DFT results

With r²SCAN, we obtain for CaCdPb2 in P4/mmm a theoretical density of 8.52 g cm⁻³, an energy above the convex hull of competing phases of 36 meV atom⁻¹, an energy of cohesion of 2.56 eV atom⁻¹ and a D(EF) of 0.37 per eV per atom.
Calculations on Zr5Rh3 in P63/mcm with r²SCAN yield a volume per atom of 19 Å³/atom.
Calculations on ScSi2 in P6/mmm with r²SCAN yield a magnetic moment per atom of 0.0 μB/atom.
Calculations on Cd2BeSi2O7 in P-421m with r²SCAN yield a magnetic moment per atom of 0.0 μB/atom.
With r²SCAN, we obtain for Pb2ZnTeO6 in R3 a magnetic moment per atom of 0.0 μB/atom.
Calculations on β-PtO2 in Pnnm (temperature: 300) with Boltzmann equation in PET-OMAD (on a structure that the potential relaxed and DFT didn't) yield a MLIP-BTE ⟨κ_lat⟩ at 300 K of 79.30 W/m-K, a lattice thermal conductivity (LTC) along the highest-LTC direction, MLFF-based BTE, 300 K of 109.5 W/m-K, a min. principal κL (300 K, BTE, MLIP) of 60.9 W/m-K, a max/min LTC anisotropy at 300 K (MLIP-BTE) of 1.80, a κL,avg (300 K, isotopically pure, BTE, MLIP) of 81.10 W/m-K and an avg. phonon linewidth/frequency (300 K, BTE, ML potential) of 0.4 %.
Calculations on Li2MgHgB2 in P3m1 with r²SCAN yield a volume per atom of 15 Å³/atom.
Calculations on CrTiO5 in P4/n with r²SCAN yield a volume per atom of 12 Å³/atom.
Calculations on Mg2Ga in P-62m with r²SCAN, for the best-conducting or the mean polarisation yield a lowest plasmon energy ħω_p (highest-conductivity or averaged polarization) of 12.77 eV.
With GGA-PBEsol, we obtain for YAlSi3 in Imma a volume per atom of 17 Å³/atom.
Calculations on Ru3B4 in P63/mmc with r²SCAN yield an electrical resistivity at 300 K of 6 μΩ-cm.
Calculations on olivine-type NaLuSiO4 with r²SCAN yield a magnetic moment per atom of 0.0 μB/atom.